ruthenium metal (space group No. 194), S at a vacancy trap site, equilibrated vacancies, P_S$_2$ = 1 bar, provided no compound phase forms; DFT (r2SCAN) (remark: not checked against measurements); log₁₀ c$_{eq}$ (dissolved S atoms per host atom, T = 100 °C) -20.9; log₁₀ c$_{eq}$ (dissolved S atoms per host atom, T = 400 °C) -13.1; log₁₀ c$_{eq}$ (dissolved S atoms per host atom, T = 800 °C) -9.4